{"formula": "ordered RuBr₂.₅Cl₆.₅", "sg": "P1, #1", "xc": "r²SCAN+rVV10", "density [g/cm³]": 2.79, "energy above competing phases [meV/atom]": 35, "cohesive energy [eV/atom]": 2.32}
{"formula": "Ba1 Cd2 O8 V2", "sg": "P-3, #147", "xc": "r²SCAN", "density [g/cm³]": 4.06, "energy above competing phases [meV/atom]": 56, "cohesive energy [eV/atom]": 5.15}
{"formula": "Li2 O3 Ti1", "sg": "P4/nmm, #129", "measured": "Li2 O3 Ti1 (C2/c): density = 3.42 g/cm³", "xc": "r²SCAN", "density [g/cm³]": 2.65, "energy above competing phases [meV/atom]": 95, "cohesive energy [eV/atom]": 5.50}
{"formula": "B2 Cs1 O6 Ta1", "sg": "Cc, #9", "xc": "r²SCAN+rVV10", "density [g/cm³]": 5.04, "energy above competing phases [meV/atom]": -19, "cohesive energy [eV/atom]": 6.71}
{"formula": "Mn1 O2", "sg": "Pa-3, #205", "measured": "Mn1 O2 (phase not stated): cohesive energy = 1299.1 kJ/mol, or 4.4881 eV per atom (298 K); Mn1 O2 (rutile, P42/mnm): density = 5.026 g/cm³", "xc": "r²SCAN", "density [g/cm³]": 5.67, "energy above competing phases [meV/atom]": 169, "cohesive energy [eV/atom]": 4.81}
{"formula": "Th6O3N3Te8", "sg": "Amm2", "xc": "r²SCAN+rVV10", "density [g/cm³]": 8.84, "energy above competing phases [meV/atom]": 64, "cohesive energy [eV/atom]": 6.10, "states at Fermi level [per eV per atom]": 0.30}
{"formula": "Al2 P4 Si1 Zn1", "sg": "Pc, #7", "xc": "r²SCAN", "density [g/cm³]": 2.86, "energy above competing phases [meV/atom]": 17, "cohesive energy [eV/atom]": 3.92}
{"formula": "Co1 F6 K2 Ni1", "sg": "P4/mmm, #123", "xc": "r²SCAN+U", "density [g/cm³]": 3.91, "energy above competing phases [meV/atom]": 0}
{"formula": "Lu2 O5 Re1", "sg": "I4/m, #87", "xc": "r²SCAN", "density [g/cm³]": 10.21, "energy above competing phases [meV/atom]": 50, "cohesive energy [eV/atom]": 6.80}
{"formula": "Br2 La3 O4 Rb1", "sg": "P4/mmm, #123", "xc": "r²SCAN", "density [g/cm³]": 5.23, "energy above competing phases [meV/atom]": 31, "cohesive energy [eV/atom]": 5.86}
{"formula": "Mn2 Mo1 N4", "sg": "Fd-3m, #227", "xc": "r²SCAN", "density [g/cm³]": 5.89, "energy above competing phases [meV/atom]": 97, "cohesive energy [eV/atom]": 4.90, "states at Fermi level [per eV per atom]": 0.36}
{"formula": "As1 K1 Ni1 O4", "sg": "R-3, #148", "xc": "r²SCAN+rVV10", "density [g/cm³]": 3.89, "energy above competing phases [meV/atom]": -53, "cohesive energy [eV/atom]": 4.53}